Computed values

According to r2SCAN+U, harmonic, the lithium molybdenum oxide Li4MoO5 in C2/c has a mean phonon frequency by r2SCAN+U of 409 cm⁻¹, a zero-point energy by r2SCAN+U of 76.1 meV per atom, a top of the phonon spectrum by r2SCAN+U of 868 cm⁻¹ and a harmonic heat capacity per volume at 298 K by r2SCAN+U of 2.95 MJ/(m³·K).

At the r2SCAN+U, harmonic level, the cadmium manganese oxide Cd3MnO4 in Pmn21 shows a mean phonon frequency by r2SCAN+U of 262 cm⁻¹, a zero-point energy by r2SCAN+U of 48.7 meV per atom, a top of the phonon spectrum by r2SCAN+U of 498 cm⁻¹, a root-mean-square displacement of O along one axis at 0 K by r2SCAN+U of 0.0595 Å, a mean force constant of O by r2SCAN+U of 150 N/m and a root-mean-square displacement of O along one axis at 298 K by r2SCAN+U of 0.110 Å.